Calculated properties

compound  system  method  remark  Arrhenius activation energy of molecular desorption (250 °C) [eV]  log10 of the rate constant of molecular desorption in s⁻¹ (150 °C)  log10 of the rate constant of molecular desorption in s⁻¹ (250 °C)  log10 of the rate constant of molecular desorption in s⁻¹ (350 °C)
bare Cu(111) slab  HfCl4 adsorbed on a full inhibitor layer of ethanethiol (bound by EtSH → C2H5S* + ½ H2; 6.1 per nm²), less one molecule per cell,, 1.48 nm² periodic slab model  transition-state theory on optB88-vdW//r2SCAN+rVV10  not checked against measurements; the inhibitors move aside, over an unknown barrier; with estimated vibrations  1.04  4.5  6.9  8.5